crystal of SnS with sodium doping of 10^19.9 per cm³, thermally annealed at 275 °C following 700 °C growth at anion share 1 under hydrogen at 10^−2.5 bar / VASP (PBEsol) (remark: hydrogen from H2 or its compound with the anion, whichever gives it the lower chemical potential; in holes, at the solubility limit) / log10 of the doping limit per cm³: 20.74
zinc-doped GaAs with a dopant concentration of 10^20.4 cm⁻³, grown at 700 °C and anion share 1 / VASP (PBEsol with hybrid band edges) (remark: in holes, at the solubility limit) / log10 of the doping limit per cm³: 19.65
phosphorus-doped ZnTe with a dopant concentration of 10^19 cm⁻³, grown at 1000 °C and anion share 0.3 / HSE (33% exact exchange) defect and phase energies in mass action (remark: in holes, at the solubility limit) / log10 of the doping limit per cm³: 19.55
CuAlO2, doped with 10^15 cm⁻³ Mg, grown at 1100 °C with anion share 1 and copper share 0.5 / VASP (PBEsol) (remark: in holes, at the solubility limit) / log10 of the doping limit per cm³: 20.83
4H-SiC crystal grown at 1650 °C (anion share 1) with Al incorporated at 10^18.4 cm⁻³ / our DFT code (r2SCAN) (remark: in holes, at the solubility limit) / log10 of the doping limit per cm³: 19.62
magnesium-doped GaSb with a dopant concentration of 10^19 cm⁻³, grown at 550 °C and anion share 0.5 / VASP (PBEsol with hybrid band edges) (remark: in holes, at the solubility limit) / log10 of the doping limit per cm³: 19.07
beryllium-doped GaAs with a dopant concentration of 10^20.35 cm⁻³, grown at 900 °C and anion share 0.5 / VASP (PBEsol with hybrid band edges) (remark: in holes, at the solubility limit) / log10 of the doping limit per cm³: 20.10
arsenic-doped MoSe₂ with a dopant concentration of 10^17.5 cm⁻³, grown at 1025 °C and anion share 0.7 / our DFT code (r2SCAN) (remark: in holes, at the solubility limit) / log10 of the doping limit per cm³: 18.56
crystal of GaSb with zinc doping of 10^20.1 per cm³, thermally annealed at 400 °C following 700 °C growth at anion share 0.9 under hydrogen at 10^−1 bar / VASP (PBEsol) (remark: in holes, at the solubility limit) / log10 of the doping limit per cm³: 20.79
tantalum-doped WS₂ with a dopant concentration of 10^20.65 cm⁻³, grown at 1100 °C and anion share 0.8 / our DFT code (r2SCAN) (remark: in holes, at the solubility limit) / log10 of the doping limit per cm³: 20.82
germanium containing 10^20.25 gallium atoms per cm³, grown in a 10^0 bar hydrogen atmosphere at 900 °C and then heat-treated at 725 °C / HSE (25% exact exchange in Si, 33% in Ge) defect energies with mass action (remark: in holes, at the solubility limit) / log10 of the doping limit per cm³: 20.72
niobium-doped MoS₂ with a dopant concentration of 10^19 cm⁻³, grown at 700 °C and anion share 0 / our DFT code (r2SCAN) (remark: in holes, at the solubility limit) / log10 of the doping limit per cm³: 19.73
sodium-doped SnSe with a dopant concentration of 10^18.9 cm⁻³, grown at 570 °C and anion share 1 / HSE (33% exact exchange) defect energies in mass action (remark: in holes, at the solubility limit) / log10 of the doping limit per cm³: 19.83
beryllium-doped BP with a dopant concentration of 10^18.43 cm⁻³, grown at 1100 °C and anion share 0.5 / VASP (PBEsol with hybrid band edges) (remark: in holes, at the solubility limit) / log10 of the doping limit per cm³: 18.64
crystal of BP with silicon doping of 10^19.6 per cm³, thermally annealed at 700 °C following 1100 °C growth at anion share 0 under hydrogen at 10^−1 bar / HSE (25% exact exchange, 33% in cubic BN) defect energies in mass action (remark: in holes, at the solubility limit) / log10 of the doping limit per cm³: 18.62
CuGaSe₂ containing 10^19 Be atoms/cm³, grown at 850 °C, anion richness 1 (0 = anion-poor, 1 = anion-rich) and copper share 1 / VASP (PBEsol with hybrid band edges) (remark: in holes, at the solubility limit) / log10 of the doping limit per cm³: 18.20
solid solution of 50 mol% GaP in GaAs, Mg-doped at a level of 10^18.9 cm⁻³, grown under hydrogen (10^−2 bar, 1000 °C, anion share 0.8) and thermally annealed at 500 °C / our DFT code (r2SCAN) (remark: in holes, at the solubility limit) / log10 of the doping limit per cm³: 19.69